Computed values

With r2SCAN, we obtain for monoclinic CoRhSe3Tl (space group P21/m) an E above hull of 25 meV/atom, a cohesive energy (E_coh) of 3.72 eV atom⁻¹, a density ρ of 7.37 g/cm^3 and a SOC-corrected formation energy of -0.391 eV atom⁻¹. With r2SCAN, we obtain for orthorhombic Co5Pt (space group Cmmm) an average Bader volume per Co atom of 10.6 Å³ and an average Bader volume per Pt atom of 17.2 Å³. Calculations on AlCl3·6H2O (space group R-3c) with r2SCAN+rVV10 shifted to the HSE06 gap yield a n(E ⊥ c) at 589 nm of 1.59 and a refractive index n in the crystallographic c direction at λ = 589 nm of 1.53. Experimentally, it has a refractive index of 1.56 (at 589 nm, in the basal plane, 298 K) and a refractive index of 1.507 (chloraluminite, at 589 nm, along c). With r2SCAN, we obtain for Y3Rh2 (space group I4/mcm) a 4d-projected electron count per Y site in the occupied bands of 1.9, an occupied Y 4d band center relative to the Fermi level of -2.19 eV, a 4d-projected electron count per Rh site in the occupied bands of 8.5 and an occupied Rh 4d band center relative to the Fermi level of -2.50 eV.